Simulation summary

According to r2SCAN meta-GGA, Nb4Rh5As5 (space group I-4) has a rate of change of the band gap with pressure of 0.5 meV/GPa, a calculated volumetric deformation potential of the energy gap of -0.09 eV, a calculated derivative of the smallest direct gap with respect to ln V of 0.52 eV and a bulk modulus of elasticity of 162 GPa.